First-principles data

When Pb2RhTaO6 (space group No. 225) is calculated with r2SCAN meta-GGA, the modulus of rigidity (G) is 78 GPa and the Young modulus is 206 GPa.
When a neutral Mo monovacancy in Ti2MoCu (space group No. 123) (Mo-rich regime) is calculated with r2SCAN meta-GGA, the E_f is 2.26 eV.
When Sc2HfTiIr4 (space group Pmm2) is calculated with r2SCAN meta-GGA, the net magnetization is 0.00 μB/atom.
We ran r2SCAN meta-GGA on the (10-10) face of BaZr5P6 (space group No. 164) and found that its electron work function is 3.67 eV.
We ran r2SCAN meta-GGA on W2Sb (space group P4/nmm) and found that its volumetric mass density is 13.74 g/cm^3, its energy relative to the most stable decomposition products is 197 meV/atom, its cohesive energy (E_coh) is 5.96 eV/atom and its DOS at EF is 0.32 per eV per atom.
When the (310) face of Y2VO4(PO4) (space group No. 119) is calculated with r2SCAN meta-GGA, the surface formation energy is 0.85 J/m^2.
When LaYSe2F2 (space group R-3m) is calculated with r2SCAN+rVV10, the heat of formation is -3.24 eV/atom.
When pyrochlore La2Hf2O7 (space group Fd-3m) is calculated with HSE06 hybrid DFT, the calculated minimum direct energy gap is 5.95 eV, the volumetric mass density is 7.95 g/cm^3 and the energy relative to the most stable decomposition products is -66 meV/atom. Experimentally, it has a density of 7.84 g/cm³ (pyrochlore).
We ran HSE06 hybrid DFT on GdY2Sc2ZrO12 (space group No. 1) and found that its calculated band gap Eg is 5.32 eV.
When Ru3O3F8 (space group No. 15) is calculated with r2SCAN meta-GGA, the maximum local magnetic moment is 1.26 Bohr magnetons and the volume magnetization μ0M is 0.00 T.
When interstitial O in FeTiTe (space group F-43m) is calculated with r2SCAN meta-GGA, the Eb of one added O atom is 0.62 eV, the relaxation volume of one O interstitial is 9.8 Å3 and the Δμ_tot of the cell upon incorporation of a single O atom is 0.00 Bohr magnetons.
We ran r2SCAN meta-GGA on BaAl2As2 (space group No. 194) and found that its volumetric mass density is 4.27 g/cm^3 and its DOS at EF is 0.019 per eV per atom.
We ran r2SCAN meta-GGA on the (01-11) face of LaSc7Au8Ge8 (space group No. 156) and found that its surface formation energy is 1.19 J/m^2.
We ran r2SCAN meta-GGA on the (10-14) face of Be27PoS26 (space group No. 160) and found that its surface formation energy is 0.69 J/m^2.
We ran r2SCAN meta-GGA on the (001) face of Sr2Sc5O9 (space group No. 12) and found that its surface formation energy is 1.25 J/m^2.
We ran r2SCAN meta-GGA on HfAu3 (space group No. 139) and found that its volume is 18.0 Å³/atom.
We ran r2SCAN meta-GGA on the (105) face of Sc2Cu2Ag (space group No. 139) and found that its surface formation energy is 1.45 J/m^2.
When CuAu-type InGaP2 is calculated with r2SCAN+rVV10, the heat of formation is -0.41 eV/atom.
We ran r2SCAN meta-GGA on Mn2HfAl (space group Fm-3m) (elements: metals) and found that its E_form of the lowest-energy stoichiometric antisite pair is 0.28 eV.
When LaY3Hf2Ta2N10 (space group No. 6) is calculated with DFT (PBEsol), the heat of formation is -1.61 eV/atom.
We ran HSE06 hybrid DFT on AgZn2AlO4 (space group No. 31) and found that its calculated minimum direct energy gap is 2.55 eV and its calculated Eg^SOC is 2.31 eV.
We ran r2SCAN meta-GGA on Ac6AsS5 (space group No. 12) and found that its surface energy of the most stable facet and termination is 0.65 J/m^2 and its WF of the most easily formed facet in its most stable termination is 1.84 eV.
We ran a learned potential, on a structure that the potential relaxed and DFT didn't on Co9Ge8B (space group No. 174) and found that its V_MLIP (MLIP-relaxed geometry, not DFT-relaxed) is 13.14 Å³/atom, its ΔEf with both energy and relaxation from an ML potential instead of DFT is -0.133 eV/atom and its ML-potential decomposition energy (negative if stable, structure relaxed by the potential and not by DFT) is 107 meV/atom.
When Ta4Nb3Te14 (space group No. 143) is calculated with r2SCAN+rVV10, the bulk modulus B0 is 33 GPa.